Simulation summary

Boltzmann equation in PET-OMat, on a structure that the potential relaxed and DFT didn't run on LiNdTe2 (R-3m), temperature: 300 finished: MLIP-predicted mean relative line width of the phonon modes at 300 K from the Peierls-Boltzmann equation = 29.14 %
DFT-r2SCAN run on cubic Sr2NiPdH6 (Fm-3m, cubic) finished: width of the photon-energy interval showing hyperbolic behaviour = 0.00 eV, C*ab = 8, lightness index L* = 54, colour coordinate a* = 7, b* value = 5, minimum principal-axis plasma energy ħω_p,min = 4.40 eV